Calculated properties

Calculations on intermetallic Fe9Co2Ni [No. 123] with r2SCAN yield a formation energy of -0.11 eV atom⁻¹.
Calculations on Ti2GaC (titanium gallium carbide) [No. 160] with PET-OMAD-S (machine-learned potential) yield a formation energy of -0.81 eV atom⁻¹.
Calculations on Ti4CoNi3Si4 [Pm] (-4.5% uniaxial strain along [010], other dimensions held) with LDA yield a calculated energy band gap of 0.00 eV.
With r2SCAN, we obtain for intermetallic Co3CuInBi [No. 156] (remark: doubtful) a formation energy of 0.40 eV atom⁻¹.